Simulation summary

amorphous In-Ga-Zn oxide (In:Ga:Zn = 1:3:6), Zn atom (bonded to 4 O; 3.26 Å from the defect) at interstitial H (charge -1; as H on metal; nearest metals Zn at 1.7 Å, Ga at 1.9 Å, Zn at 2.1 Å, Ga at 2.4 Å and Zn at 2.9 Å)
functional: r2SCAN
remark: not checked against measurements; a learned potential made the glass; usually not the lowest form at this charge; without the cell's charged background, about 0.2 eV higher per unit of positive charge; with the core hole its sign may differ
initial-state chemical shift of the Zn 1s binding energy from its mean in the defect-free film: -0.24 eV
initial-state Zn 1s core-level shift (CLS) from the same atom's binding energy in the pristine structure: 0.02 eV

gallium zinc oxide (amorphous, 1 Ga per 2 Zn), Zn atom (bonded to 3 O and 1 H; to 4 O without the defect; 1.84 Å from the defect) at an O vacancy holding one H (charge +1; as H on metal; the missing O was bonded to 1 Ga and 3 Zn; nearest metals Ga at 1.8 Å, Zn at 2.3 Å, Zn at 2.4 Å, Zn at 2.5 Å and Zn at 3.6 Å)
functional: r2SCAN
remark: not checked against measurements; a learned potential made the glass; without the cell's charged background, about 0.2 eV higher per unit of positive charge; with the core hole its sign may differ
initial-state chemical shift of the Zn 1s binding energy from its mean in the defect-free film: 0.69 eV
initial-state Zn 1s core-level shift (CLS) from the same atom's binding energy in the pristine structure: 0.39 eV

amorphous In-Ga-Zn oxide (In:Ga:Zn = 2:3:1), Zn atom (bonded to 4 O; 3.49 Å from the defect) at an O vacancy (charge 0; the missing O was bonded to 1 In and 2 Ga; nearest metals In at 1.3 Å, Ga at 1.8 Å, Ga at 2.4 Å, In at 3.3 Å and Zn at 3.5 Å)
functional: r2SCAN
remark: not checked against measurements; a learned potential made the glass; with the core hole its sign may differ
initial-state chemical shift of the Zn 1s binding energy from its mean in the defect-free film: -0.33 eV
initial-state Zn 1s core-level shift (CLS) from the same atom's binding energy in the pristine structure: -0.05 eV

indium zinc oxide (amorphous, 1 In per 5 Zn), Zn atom (bonded to 3 O; to 4 O without the defect; 1.87 Å from the defect) at an O vacancy holding one H (charge -1; as H on metal; the missing O was bonded to 1 In and 3 Zn; nearest metals Zn at 1.6 Å, Zn at 1.9 Å, In at 2.1 Å, Zn at 2.5 Å and Zn at 3.1 Å)
functional: r2SCAN
remark: not checked against measurements; a learned potential made the glass; it may ionize in a larger cell; metals trap two of the electrons, and in HSE06 such forms are almost never as stable as charge +1; without the cell's charged background, about 0.2 eV higher per unit of positive charge; with the core hole its sign may differ
initial-state chemical shift of the Zn 1s binding energy from its mean in the defect-free film: 0.33 eV
initial-state Zn 1s core-level shift (CLS) from the same atom's binding energy in the pristine structure: 0.60 eV

amorphous In-Ga-Zn oxide (In:Ga:Zn = 3:2:1), Zn atom (neighbours O at 1.97, 2.04, 2.09 and 2.25 Å; H at 1.73 Å; nearest metal Zn at 3.16 Å; 1.73 Å from the defect) at interstitial H (charge -1; as H on metal; nearest metals Zn at 1.7 Å, In at 2.0 Å, Ga at 3.0 Å, In at 3.3 Å and Zn at 3.4 Å)
functional: r2SCAN
remark: not checked against measurements; a learned potential made the glass; usually not the lowest form at this charge; includes a lasting rearrangement of the glass; without the cell's charged background, about 0.2 eV higher per unit of positive charge; with the core hole its sign may differ
initial-state chemical shift of the Zn 1s binding energy from its mean in the defect-free film: 0.11 eV
initial-state Zn 1s core-level shift (CLS) from the same atom's binding energy in the pristine structure: 0.06 eV

indium zinc oxide (amorphous, 2 In per 1 Zn), Zn atom (bonded to 5 O; to 4 O without the defect; 2.50 Å from the defect) at interstitial H (charge -1; as a hydroxyl; nearest metals Zn at 2.5 Å, Zn at 2.7 Å, In at 2.7 Å, In at 3.0 Å and In at 3.0 Å)
functional: r2SCAN
remark: not checked against measurements; a learned potential made the glass; the structure isn't a minimum in HSE06; it may ionize in a larger cell; metals trap two of the electrons, and in HSE06 such forms are almost never as stable as charge +1; includes a lasting rearrangement of the glass; without the cell's charged background, about 0.2 eV higher per unit of positive charge; with the core hole its sign may differ
initial-state chemical shift of the Zn 1s binding energy from its mean in the defect-free film: 0.16 eV
initial-state Zn 1s core-level shift (CLS) from the same atom's binding energy in the pristine structure: 0.06 eV

gallium zinc oxide (amorphous, 2 Ga per 1 Zn), Zn atom (bonded to 3 O; to 4 O without the defect; 2.44 Å from the defect) at an O vacancy holding one H (charge +1; as H on metal; the missing O was bonded to 2 Ga and 1 Zn; nearest metals Ga at 2.1 Å, Zn at 2.4 Å, Ga at 2.5 Å, Ga at 2.6 Å and Zn at 3.2 Å)
functional: r2SCAN
remark: not checked against measurements; a learned potential made the glass; without the cell's charged background, about 0.2 eV higher per unit of positive charge; with the core hole its sign may differ
initial-state chemical shift of the Zn 1s binding energy from its mean in the defect-free film: 1.02 eV
initial-state Zn 1s core-level shift (CLS) from the same atom's binding energy in the pristine structure: 1.13 eV

gallium zinc oxide (amorphous, 1 Ga per 5 Zn), Zn atom (bonded to 4 O; 3.53 Å from the defect) at an O vacancy (charge +2; the missing O was bonded to 2 Ga and 1 Zn; nearest metals Ga at 1.9 Å, Zn at 2.2 Å, Zn at 3.3 Å, Zn at 3.5 Å and Zn at 3.5 Å)
functional: r2SCAN
remark: not checked against measurements; a learned potential made the glass; includes a lasting rearrangement of the glass; without the cell's charged background, about 0.2 eV higher per unit of positive charge; with the core hole its sign may differ
initial-state chemical shift of the Zn 1s binding energy from its mean in the defect-free film: -0.24 eV
initial-state Zn 1s core-level shift (CLS) from the same atom's binding energy in the pristine structure: -0.10 eV